First-principles data

TaN (tantalum nitride) (space group Fm-3m, No. 225), unsupported 3.08-nm-thick nanosheet with (100) faces, made, 14-layer slab at 300 K, current in the [011] direction, from site projections within atomic spheres / DFT (r2SCAN) (remark: partly reconstructed from the ideal cut) / share of the ballistic conductance carried by surface states (over 75% of their weight within 5 Å of the surface) 3 %
TiSi2 (titanium disilicide) (space group Cmcm, No. 63), unsupported 4.28-nm-thick nanosheet with (010) faces, made, 31-atomic-layer slab, Si-terminated on both sides, unrelaxed spacing of 1.99 Å to the subsurface Ti layer, T = 300 K, transport along [100], projected onto atomic spheres / DFT (r2SCAN) / share of the ballistic conductance carried by surface states (over 75% of their weight within 5 Å of the surface) 28 %